Computed values

r2SCAN+rVV10 on rescaled rev-vdW-DF2 geometries predicts that substitutional P at a top-layer Si site of the Si-terminated tetragonal MoSi2(112) surface (remark: the same calculation in rev-vdW-DF2 missed its lab check on pure metals) has a substitution energy of P for Si (P referenced to gas-phase PH3 minus 3/2 H2, Si to solid Si) of -0.53 eV and an impurity segregation energy, E(this site) − E(same site type 4.4 Å deep) of -0.47 eV.

RPBE on rescaled rev-vdW-DF2 geometries gives substitutional Cl at a lattice site 3.9 Å below the stepped Ru(10-15) surface (remark: the same calculation in rev-vdW-DF2 missed its lab check on pure metals) an energy to replace one ruthenium atom with chlorine, referred to gaseous HCl less half a molecule of H2 and to solid ruthenium of 4.76 eV.

RPBE on rescaled rev-vdW-DF2 geometries gives substitutional Pt at the Ni site 4.2 Å below the Al/Ni-terminated NiAl(110) surface (remark: the same calculation in rev-vdW-DF2 missed its lab check on pure metals) a formation energy of substitutional Pt on the Ni site, referenced to solid Pt and ferromagnetic solid Ni of -0.52 eV.

r2SCAN+rVV10 on rescaled rev-vdW-DF2 geometries predicts that Ni in place of one Cu atom in the top plane of the Cu(111) surface (remark: the same calculation in rev-vdW-DF2 missed its lab check on pure metals) has a Ni-for-Cu replacement energy (reference states: ferromagnetic solid for Ni, elemental solid for Cu) of 0.24 eV and an impurity segregation energy, E(this site) − E(same site type 4.1 Å deep) of 0.25 eV.

RPBE on rescaled rev-vdW-DF2 geometries predicts that S in place of one Ru atom 1.3 Å below the Al-terminated RuAl(100) surface (remark: the same calculation in rev-vdW-DF2 missed its lab check on pure metals; metastable, as the impurity lies over 1 eV lower away from the site) has an incorporation energy of S in place of Ru (vs. gaseous H2S less H2 for S, crystalline Ru for the removed atom) of 2.31 eV and an impurity segregation energy, E(this site) − E(same site type 4.3 Å deep) of 0.35 eV.

BEEF-vdW on rescaled rev-vdW-DF2 geometries gives B replacing one Rh atom at a depth of 3.3 Å in Si-terminated RhSi(011) (MnP structure) (lattice parameters b < a < c, B moves off the lattice site on relaxation) (remark: the same calculation in rev-vdW-DF2 missed its lab check on pure metals) a substitution energy of B for Rh (B referenced to gas-phase BH3 minus 3/2 H2, Rh to solid Rh) of 2.66 eV.

BEEF-vdW on rescaled rev-vdW-DF2 geometries predicts that one In atom filling a single Si vacancy in the top atomic layer of the Si-terminated (110) facet of Mo3Si (remark: the same calculation in rev-vdW-DF2 missed its lab check on pure metals) has a substitution energy of In for Si (In referenced to gas-phase InH3 minus 3/2 H2, Si to solid Si) of -1.26 eV and an impurity segregation energy, E(this site) − E(same site type 3.2 Å deep) of -1.46 eV.

r2SCAN gives aluminum in place of an tantalum atom in amorphous Ta50N32O18 (average over sites) (remark: not checked against measurements; a learned potential made the glass) an E_sub (vs. bulk Al and bulk Ta) of 0.18 eV.

RPBE on rescaled rev-vdW-DF2 geometries gives hydrogen incorporated at one Si lattice site 0.6 Å beneath the Si-terminated (111) surface of TiSi2 (C54) (axes a < b < c, H sits at the side of the vacancy, whose formation is included) (remark: the same calculation in rev-vdW-DF2 missed its lab check on pure metals; the clean surface is partly reconstructed) a substitution energy (H taken from gaseous ½ H2, Si returned to solid Si) of 0.91 eV and an impurity segregation energy, E(this site) − E(same site type 4.4 Å deep) of -1.00 eV.

BEEF-vdW on rescaled rev-vdW-DF2 geometries gives Ga in place of one Si atom 3.1 Å below the Si-terminated PtSi(011) surface (axes b < a < c) (remark: the same calculation in rev-vdW-DF2 missed its lab check on pure metals) a substitution energy of Ga for Si (Ga referenced to gas-phase GaH3 minus 3/2 H2, Si to solid Si) of -1.55 eV and an impurity segregation energy, E(this site) − E(same site type 5.1 Å deep) of 0.04 eV.

BEEF-vdW on rescaled rev-vdW-DF2 geometries predicts that the CsCl-type RuSi(110) slab with one As-for-Si substitution 2.1 Å below its Ru/Si-terminated surface (remark: the same calculation in rev-vdW-DF2 missed its lab check on pure metals) has a substitution energy of As for Si (As referenced to gas-phase AsH3 minus 3/2 H2, Si to solid Si) of 0.78 eV and an impurity segregation energy, E(this site) − E(same site type 4.2 Å deep) of 0.03 eV.

RPBE on rescaled rev-vdW-DF2 geometries gives substitutional Zn at the Ir site 2.3 Å below the Al/Ir-terminated IrAl(110) surface (remark: the same calculation in rev-vdW-DF2 missed its lab check on pure metals) an E_f(Zn_Ir) with respect to solid Zn and Ir of 1.41 eV and an impurity segregation energy, E(this site) − E(same site type 4.4 Å deep) of -0.55 eV.

r2SCAN+rVV10 on rescaled rev-vdW-DF2 geometries predicts that B substituting for one Al atom at a depth of 2.2 Å in Al/Rh-terminated RhAl(110) (remark: the same calculation in rev-vdW-DF2 missed its lab check on pure metals) has a substitution energy of B for Al (B referenced to gas-phase BH3 minus 3/2 H2, Al to solid Al) of 1.70 eV and an impurity segregation energy, E(this site) − E(same site type 4.3 Å deep) of -0.33 eV.

BEEF-vdW on rescaled rev-vdW-DF2 geometries gives substitutional Ni at a lattice site 0.7 Å below the stepped Mo(321) surface (remark: the same calculation in rev-vdW-DF2 missed its lab check on pure metals) a Ni-for-Mo replacement energy (reference states: ferromagnetic solid for Ni, elemental solid for Mo) of -0.01 eV and an impurity segregation energy, E(this site) − E(same site type 4.0 Å deep) of -0.83 eV.

rev-vdW-DF2 gives substitutional Sn at a site 1.8 Å below the Rh(100) surface (remark: this method missed its lab check on pure metals) an energy to substitute tin for rhodium, with solid α-tin and solid rhodium as reservoirs of -0.56 eV and an impurity segregation energy, E(this site) − E(same site type 3.7 Å deep) of -0.10 eV.

BEEF-vdW on rescaled rev-vdW-DF2 geometries predicts that Ru in place of one Ir atom in the top plane of the Ir(100) surface (remark: the same calculation in rev-vdW-DF2 missed its lab check on pure metals; the real surface reconstructs, unlike this one) has an E_f(Ru_Ir) with respect to solid Ru and Ir of 0.11 eV and an impurity segregation energy, E(this site) − E(same site type 3.8 Å deep) of 0.22 eV.